## Li$_2$NiO$_2$ (space group P$\bar{3}$m1), (0001) face, 4.9 Å film
HSE06 results
net magnetic moment μ: 0.40 μB per atom

## NdCoAsO (space group P4/nmm), (101) surface, 3.5 Å film
PBEsol results
remark: doubtful: the run may have ended in a false, metastable or unconverged electronic or spin state
net magnetic moment μ: 0.72 μB per atom

## Fe4Co (space group Fmmm), (001) surface, 9.9 Å film
HSE06 results
net magnetic moment μ: 2.69 μB per atom

## SmTl (space group Pm-3m), (110) surface, 8.2 Å film
PBEsol results
net magnetic moment μ: 2.98 μB per atom

## CuGeO3 (space group C2/m)
LDA results
remark: not the ground state
net magnetic moment μ: 0.20 μB per atom

## Ba$_2$PtNi (space group R3m)
HSE06 results
net magnetic moment μ: 0.05 μB per atom

## Co$_4$PtNi$_2$ (space group R3m)
LDA results
net magnetic moment μ: 1.17 μB per atom

## CrPd$_3$Au (space group C2/c)
HSE06 results
remark: not the ground state
net magnetic moment μ: 0.80 μB per atom